DFT results

| Compound | Case | Theory | Remark | in-plane surface stress τ in the direction of the 5.06 Å cell vector (positive in tension) [N/m] | Diagonal component of the surface stress tensor perpendicular to the 5.06 Å lattice vector (tension taken as positive) [N/m] | Magnitude of the shear component of the surface stress along the 5.06 Å axis [N/m] |
|---|---|---|---|---|---|---|
| substrate-free ZrO2 film with a thickness of 6 cation layers, cut parallel to the (101) plane of the polar Pca21 crystal | polar axis along c, 3 H2O adsorbed on each surface and 1 H⁺ transferred from the positive to the negative surface per 37 Å² cell | r2SCAN+rVV10 | not checked against measurements | -0.26 | -0.33 | 0.72 |
| substrate-free Hf0.5Zr0.5O2 film with a thickness of 3 cation layers, cut parallel to the (110) plane of the polar Pca21 crystal | bare faces, alternately stacked Hf and Zr planes, polar direction parallel to c | r2SCAN+rVV10 | not checked against measurements; it may have no barrier to the lower form; only metastable | -1.58 | 3.70 | 0.59 |